First-principles data

scalar-relativistic ωB97M-V run on an isolated pair of neutral F and Hg atoms, lowest electronic state found, relative to the separate atoms (remark: not checked against measurements) finished: V(r = 2 Å) = -1.597 eV
PBE0-D3(BJ)//ωB97X-D3(BJ) run on gas-phase dissociative electron attachment e⁻ + AlMe(nPr) → Al(nPr) + CH3⁻ (remark: not checked against measurements) finished: reaction threshold energy from thermochemistry at 0 K = 2.09 eV
ωB97M-V//ωB97X-D3(BJ) run on gaseous Ti(OH)3, name: trihydroxotitanium finished: Ti 3d contribution to the orbital from which the electron is removed in vertical ionisation = 76 %, Ti 4s contribution to the orbital from which the electron is removed in vertical ionisation = 16 %, fraction of the vertically ionized orbital outside the occupied free-atom shells = 5 %, r.m.s. radius of the orbital that loses an electron on vertical ionisation = 1.2 Å
rev-vdW-DF2 run on hydroxylated MgO(111), with 13.1 bridging OH per nm², band of the O-H stretch of hydrogen-bonded OH bonded to three Mg (2 modes per cell) at the reacting site after the step O-H* + MoO2Cl2 → O-MoO2Cl* + HCl, slab model with a cell area of 0.9 nm² (remark: not checked against measurements; the product may have lower forms) finished: infrared band strength per cell for out-of-plane polarisation = 46 km/mol
RPBE + Boltzmann transport with electron-phonon scattering run on PdLi₃ (No. 225) (remark: the same calculation in r2SCAN missed its lab check on Hall coefficients for a constant mean free path) finished: ordinary Hall effect (OHE) coefficient at 295 K (weak field, negative for electrons) = 0.774 ×10⁻¹⁰ m³/C, phonon-limited Hall mobility μ_H at 295 K = 7.4 cm² V⁻¹ s⁻¹
r2SCAN+rVV10 run on a shorted capacitor of tetragonal (P42/nmc) Hf0.5Zr0.5O2 (100) between Ti-ended TiN(111) electrodes, 8 cation planes thick, ordered alloy, clamped to the polar phase's lattice, pseudocubic indices, fourfold axis in the plane along the polar phase's long axis, rock-salt TiN strained to fit the film, abrupt single-domain model, at the narrower of its two interfaces (remark: not checked against measurements) finished: interlayer spacing between the last cation layer of the film and the first electrode layer = 2.64 Å, corrugation of the electrode plane nearest the film = 0.18 Å, electrode Bader charge (half nearest the interface) = 5.77 e/nm², mean Bader charge on the outermost oxygen atoms of the film = -1.41 e, maximum O–cation rumpling at the film's termination (positive for O outward) = 1.53 Å
HSE06 run on an O vacancy near the interface of SiO2 on the polar faces of 4H-SiC, 2.6 Å into the amorphous SiO2 from interface 1, the Si face, (0001), of 4H-SiC against SiO2, at a site bonded to 2 Si (remark: one site in one model) finished: M_tot (spin) for charge state 0 = 0.00 Bohr magnetons, d(Si–Si), shortest across the vacancy in the 0 charge state = 2.41 Å
r2SCAN + T-matrix and Boltzmann transport run on rutile germanium oxide, Y atom occupying a Ge lattice site, [defect] = 1×10²⁰ cm⁻³, q = -1, ignoring scattering from mobile carriers (remark: this method missed its lab check on dopants that give free carriers; the defect's scattering is probably a little low; rough, as an atom is too loosely held to be harmonic) finished: defect contribution to the mean phonon scattering rate at 1.5 THz = 2.2 ns⁻¹, defect contribution to the mean phonon scattering rate at 2 THz = 3.2 ns⁻¹, defect contribution to the mean phonon scattering rate at 3 THz = 12 ns⁻¹, defect contribution to the mean phonon scattering rate at 4 THz = 90 ns⁻¹, defect contribution to the mean phonon scattering rate at 6 THz = 110 ns⁻¹, defect contribution to the mean phonon scattering rate at 8 THz = 140 ns⁻¹
HSE06 run on cubic Y2O3 (Ia-3), vacancy of Y, charge -2, spin 1/2, on the Y site with 6 O at a mean 2.28 Å, about C1 symmetry, nucleus: O with 3 Y at 2.29 to 2.41 Å, with the most spin (remark: this charge is never the stable one) finished: ¹⁷O isotropic hyperfine coupling constant = -40.7 MHz, ¹⁷O dipolar hyperfine coupling T (A∥ = a_iso + 2T) = -126 MHz, ¹⁷O quadrupole coupling constant = -16.0 MHz, electric field gradient asymmetry parameter = 0.03, spin density integrated over the atom's Voronoi cell = 0.888 electrons, atomic s spin population ρ_s (PAW sphere) = 0.012 electrons
HISS run on Si (elemental silicon), defect pair of a substitutional B dopant and a substitutional In dopant, net spin moment: 1 μB for charge -1, 0 μB for charge -2 (remark: the pair isn't bound at some charges; from an extrapolated curve; such barriers missed their lab check, and real ones can be far lower) finished: classical hole capture barrier at charge -2 from the configuration coordinate diagram = 0.94 eV
PBEsol run on Si3N4 (P63/m), β-Si3N4-type structure, in compression along [2-1-10], other stresses relaxed (remark: not checked against measurements; the functionals may not fail in the same way) finished: compressive σ_ideal (Cauchy stress, first peak) = 29.1 GPa, compressive strain (L_0 − L)/L_0 at the stress peak = 12 %
PBEsol run on wz-GaN with a cation-site B concentration of 2.08%, zero external stress, random alloy modelled by one Ga₄₇BN₄₈ SQS (remark: not checked against measurements) finished: longitudinal sound velocity v_33^D = 8.02 km/s